Calculated properties

| formula | case | functional | remark | result |
|---|---|---|---|---|
| amorphous oxide with a metal composition of In:Ga:Zn = 1:2:1 | O atom (bonded to 1 In, 1 Ga and 1 Zn; 2.99 Å from the defect) at interstitial H (charge +1; as a hydroxyl; nearest metals Ga at 2.4 Å, Ga at 2.4 Å, Ga at 2.7 Å, Ga at 2.8 Å and Ga at 3.2 Å) | LAK on r2SCAN geometries | such values missed their lab check; a learned potential made the glass; includes a lasting rearrangement of the glass | ¹⁷O QCC (C_Q) 5.26 MHz |
| thermal ALD of Ru on Ru(10-15) from Ru(tmm)(CO)3, then O2 | doses: 10 Pa for 2 s then 100 Pa for 10 s, with 5 s purges, tmm: trimethylenemethane | a mean-field microkinetic model on RPBE//rev-vdW-DF2 (worse than guessing on published processes) | this model missed its lab check; every site acts as a step edge in the model; the precursor already loosens a ligand as it lands; the model has no sink for the precursor's carbon, so any that stays limits growth; saturation is unsure, as dense layers rebuild the surface; self-limited growth | net Ru loading per cycle at T = 200 °C 3.0 atoms/nm² |
| β-trisilicon tetranitride | Hg-on-Si substitution (HgSi), total magnetic moment 2 μB for q = 0 and 1 μB for q = -1 | DFT-HSE06 | from an extrapolated curve; such barriers missed their lab check, and real ones can be far lower | ΔEb for hole capture, q = -1 (classical, from potential energy curves along the configuration coordinate) 0.09 eV |
| w-Al0.67Sc0.33N with Zn at 12.5% of the metal sites and charge-balancing vacancies at 4.17% of the N sites | zero stress, single Al26Sc16Zn6N46 SQS, monodomain state | DFT (LDA) | not checked against measurements | stiffness matrix element C11 264 GPa; stiffness matrix element C12 146 GPa; stiffness matrix element C13 124 GPa; stiffness matrix element C33 167 GPa; stiffness matrix element C44 90 GPa |
| α-cristobalite SiO2(101) with 4.9 single silanols per nm² | Sn atom (in Cl3H2HfO3Sn; bonded to 3 O, and to 2 O of the surface) of the adsorbed product of the step Sn-O-H* + HfCl4 → Sn-O-HfCl3* + HCl (earlier: SnCl4 binds at O-H and loses Cl as HCl, then H2O replaces the grafted group's Cl with OH, releasing HCl (three times)), coverage 0.61 per nm² | PBEsol ΔSCF on r2SCAN+rVV10 geometries | not checked against measurements; the product may have lower forms | tin 3d5/2 core-electron binding energy shift (ΔCEBE) from Sn bonded to 4 Cl in gaseous SnCl4 -1.20 eV |
| a-InGaZnO4 (low density, 4.75 g/cc) | O atom (bonded to 2 Ga and 1 Zn; 3.22 Å from the defect) at interstitial H (charge +1; as a hydroxyl; nearest metals In at 2.6 Å, In at 2.6 Å, Zn at 3.7 Å, Zn at 3.7 Å and Zn at 3.8 Å) | HSE06 on r2SCAN geometries | such values missed their lab check; a learned potential made the glass | ¹⁷O QCC (C_Q) -4.94 MHz |
| m-hafnium dioxide | C–Ti complex (CO–TiHf), lowest formation energy configuration for each q | DFT-HSE06 | an unsure charge correction; energies and stresses disagree on it; its two charges lie on unlike sites or axes; not checked against measurements | pressure coefficient of the (+4/+2) transition level relative to the valence band maximum -20 meV/GPa; pressure coefficient of EC − ε(+4/+2) 20 meV/GPa |
| monoclinic (P21/c) HfO2 with Nd on 6.25% of the cation sites and compensating vacancies on 1.56% of the O sites | stress-free, one quasi-random Hf30Nd2O63 cell | DFT-PBEsol | not checked against measurements | ε∞ (mean) 4.92 |
| freestanding (101)-oriented ZrO2 thin film 4 cation layers thick, cut from the ferroelectric orthorhombic Pca2_1 phase | Ps along c, 1×2 surface mesh, O²⁻ added to and removed from the positive and negative faces respectively, 1 each per 74 Å² cell | r2SCAN+rVV10 | not checked against measurements; it may have no barrier to the lower form; only metastable | d_1,2 (cation layers numbered from the P+ surface) 1.655 angstrom; d_2,3 (cation layers numbered from the P+ surface) 1.891 angstrom; d_3,4 (cation layers numbered from the P+ surface) 1.694 angstrom |
| Zr at the Σ3 (112)[1-10] symmetric tilt grain boundary in bcc Mo | one solute atom per 0.73 nm² | RPBE | only its sign in r2SCAN was checked against measurements | Δ(2γ_int) per solute atom in the Rice-Wang model, solute at its most stable site on either fracture surface (negative = embrittling) -0.84 eV |
| amorphous oxide with a metal composition of In:Ga:Zn = 1:3:2 | Ga atom (bonded to 5 O at 1.88 to 2.04 Å), pristine structure from quench run 7 | HSE06 on r2SCAN geometries | such values missed their lab check; a learned potential made the glass | NQCC C_Q for Ga-71 -18.7 MHz |
| clean (100) surface of TiN | C atom (bonded to 2 H and 2 C; one of 2 alike) of intact adsorbed BuSH, at a coverage of 0.86/nm² | PBEsol ΔSCF on r2SCAN+rVV10 geometries | not checked against measurements; the hole is probably overscreened in this small cell | core-level C 1s binding-energy shift (relative to C bonded to 2 H and 2 C in gaseous BuSH, 1.52 and 1.53 Å from its heavy neighbours, after adding the adsorbate-free surface's work function) -1.47 eV |
| HCl adsorbed on Si-terminated ZrSi2(021) (axes c < a < b) | - | detailed balance with unit sticking on r2SCAN+rVV10//rev-vdW-DF2 | the same calculation in rev-vdW-DF2 missed its lab check on binding energies; some starts fell apart, so it may be short-lived | log10(kd/s⁻¹) for desorption at 200 °C 12.5; log10(kd/s⁻¹) for desorption at 300 °C 12.8; log10(kd/s⁻¹) for desorption at 400 °C 13.0 |
| H-terminated 4H-SiC(0001) (one H per surface Si atom) | band of the antisymmetric C-H stretch of CH3 bonded to Si (6 modes per cell) at the reacting site after the step Si-H* + SiMe3(NMe2) → Si-SiMe3* + HNMe2, 1.0 nm² per periodic cell | DFT-PBEsol | not checked against measurements; the product may have lower forms | infrared intensity per cell for polarization perpendicular to the surface 9.3 km/mol |
| amorphous oxide with a metal composition of In:Ga:Zn = 5:1:6 | H atom (neighbours Ga at 1.59 Å (which has 3 O), In at 2.19 Å (3 O); nearest O at 2.68 and 2.76 Å) at an O vacancy holding one H (charge -1; as H on metal; the missing O was bonded to 1 In, 1 Ga and 1 Zn; nearest metals Ga at 1.6 Å, In at 2.2 Å, Zn at 2.9 Å, In at 3.3 Å and In at 3.5 Å) | LAK on r2SCAN geometries | such values missed their lab check, which had only other elements; a learned potential made the glass; it may ionize in a larger cell; metals trap two of the electrons, and in HSE06 such forms are almost never as stable as charge +1 | ²H quadrupole coupling constant C_Q 0.074 MHz; EFG tensor asymmetry 0.22 |
| amorphous oxide with a metal composition of In:Ga:Zn = 1:1:4 | Ga atom (with a share of the trapped electrons; neighbours O at 1.83, 1.90 and 1.95 Å; nearest metal Zn at 2.44 Å; 2.75 Å from the defect) at an O vacancy holding one H (charge -1; as H on metal; the missing O was bonded to 2 Ga and 1 Zn; nearest metals Ga at 1.8 Å, Zn at 1.9 Å, Ga at 2.7 Å, Ga at 3.1 Å and Ga at 3.4 Å) | LAK ΔSCF on r2SCAN geometries | not checked against measurements; a learned potential made the glass; it may ionize in a larger cell; metals trap two of the electrons, and in HSE06 such forms are almost never as stable as charge +1; without the cell's charged background, about 0.2 eV higher per unit of positive charge | Ga 2p chemical shift in binding energy, referenced to the average of all Ga sites in the defect-free film -1.09 eV |